First-principles data

## Mn2FeB2 (P4/mbm)
r²SCAN results
heat of formation: -0.3 eV/atom